Simulation summary

formula & space group & case & functional & remark & result \\
\hline
bulk ZnO (P63mc) in which aluminum occupies 2.78% of the zinc positions (impurity density 1.2×10²¹ cm⁻³) & - & periodically repeated neutral dopants, lattice constants fixed at the undoped r2SCAN values, no SOC & HSE06 on r2SCAN geometries & this method missed its lab check & rise of the absorption edge (undoped host with as many electrons in rigid bands) 1.320 eV; optical effective mass (undoped host with as many electrons in rigid bands) 0.447 m_e; unscreened plasma energy (undoped host with as many electrons in rigid bands) 1.90 eV \\
the gas-phase reaction Al(dmae)3 → Al(dmae)2 + dmae & - & dmae: 2-dimethylaminoethoxo & a collision-limit estimate on r2SCAN-D4//PBE0-D3(BJ) & not checked against measurements & log10 of an upper bound on the high-pressure rate constant in s⁻¹ (200 °C) -29.8; log10 of an upper bound on the high-pressure rate constant in s⁻¹ (300 °C) -20.9; log10 of an upper bound on the high-pressure rate constant in s⁻¹ (400 °C) -14.6 \\
cubic InP & F-43m & four-layer hexagonal inclusion on (111), both interfaces combined, period 55 Å & r²SCAN & not checked against measurements & calculated band gap without the fault 1.030 eV \\
one antimony atom incorporated on the iridium sublattice of IrSi at 0.6 Å below the silicon-terminated (011) face & - & unit cell with b < a < c, Sb leaves the site during geometry optimization & BEEF-vdW on rescaled rev-vdW-DF2 geometries & the same calculation in rev-vdW-DF2 missed its lab check on pure metals; metastable, as the impurity lies lower away from the site; reference state: a whole plane shifted sideways, so it may depend on the slab's size; reference state: metastable, as a structure with a displaced host atom lies lower & segregation energy (from the like site 3.5 Å deep, negative if this site is favored) -2.31 eV \\
gas-phase dissociative ionization e⁻ + ZnMe(SiCl3) → Zn(SiCl3) + CH3⁺ + 2 e⁻ & - & - & PBE0-D3(BJ)//ωB97X-D3(BJ) & not checked against measurements & thermochemical threshold energy at 0 K 12.90 eV \\
F-covered Mo(110) at a coverage of 21.5 F atoms/nm², starting from the clean surface & - & removal of one surface atom as MoF6(g), 0.84 nm² supercell & RPBE//r2SCAN+rVV10 & not checked against measurements; a rebuilt layer, which a real surface needn't reach; an upper bound & removal energy (at the easiest site found, with any ligands taken from the surface) -0.52 eV \\
bare (0001) surface of α-Al2O3 & - & ordered monolayer of the thiol C11H24OS (R-SH → RS* + H*, R = 11-hydroxyundecyl, H* on a surface anion), Γ = 5.11 molecules nm⁻², 1/cell & r2SCAN+rVV10 on rev-vdW-DF2 geometries & not checked against measurements & reaction energy per molecule (from the uncoated surface and the gas, negative if favourable) -2.40 eV \\
aqueous equilibrium [HfCl(OH)(H2O)6]²⁺ + Cl⁻ + H⁺ ⇌ [HfCl2(H2O)5]²⁺ + 2 H2O & - & - & r2SCAN-D4/SMD//B3LYP-D4 with no outer waters and a literature proton hydration energy & not checked against measurements, and ωB97M-V/SMD's mean absolute error on binding constants is 8.1 log units & log10 of the equilibrium constant at 25 °C 1.7 \\
wurtzite GaN & P6_3mc & point defect F_i, charge -1, defect conc. 1E20 cm-3, w/o free-carrier scattering & HSE06 (partly with r2SCAN force constants) + T-matrix and Boltzmann transport & the same calculation in r2SCAN missed its lab check on dopants that give free carriers; the defect's scattering is probably a little low & lattice thermal conductivity at 300 K (perpendicular to c) 169 W/(m K); lattice thermal conductivity at 300 K (along c) 162 W/(m K) \\
otherwise hydrogen-terminated Si(001) 2x1 surface & - & reaction SiH3Cl(g) → SiH2Cl* + H* (dissociative adsorption) at the two atoms of one dimer (bare Ge and bare Ge), 2.36 nm² supercell & transition-state theory on rev-vdW-DF2//r2SCAN+rVV10 & r2SCAN+rVV10 missed its lab check on barriers & log10 of the rate of crossing the barrier in s⁻¹ (from the gas at 1 Torr, per free site, 400 °C) 0.5; log10 of the rate of crossing the barrier in s⁻¹ (from the gas at 1 Torr, per free site, 600 °C) 0.9; log10 of the rate of crossing the barrier in s⁻¹ (from the gas at 1 Torr, per free site, 800 °C) 1.2; log10 of the rate of crossing the barrier in s⁻¹ (from the gas at 1 Torr, per free site, 1000 °C) 1.4; log10 of the rate constant of crossing the barrier in s⁻¹ (from the adsorbed state, 400 °C) 8.9; log10 of the rate constant of crossing the barrier in s⁻¹ (from the adsorbed state, 600 °C) 9.6 \\
gaseous RuF6 & - & name: ruthenium hexafluoride & r2SCAN-D4//ωB97X-D3(BJ) & not checked against measurements; a ground state's spin is unsure; the ion may have a lower form & adiabatic ionization energy 13.89 eV \\
gas-phase dissociative electron attachment e⁻ + AlH2Ph → AlH2⁻ + Ph & - & - & ωB97M-V//ωB97X-D3(BJ) & not checked against measurements & thermochemical threshold energy at 0 K 2.95 eV \\